{"formula": "HfPd2Cu", "sg": "Pmmn, No. 59", "xc": "r2SCAN+SOC", "computed band gap [eV]": 0.00}
{"formula": "Cs2PdAuO4", "sg": "Amm2", "case": "(010) surface, 5.2 Å film", "xc": "BLYP", "work function [eV]": 2.55}
{"formula": "HfZr2S3Te3", "sg": "P1, No. 1", "case": "2D form, 3 layers", "xc": "rVV10", "cleavage energy [J/m²]": 0.41}
{"formula": "SnGe3", "sg": "P2/m", "case": "(100) surface, 6.8 Å film, hydrogen-capped", "xc": "HSE06", "remark": "doubtful: a label or description may not fit the structure that was computed", "computed band gap [eV]": 0.71}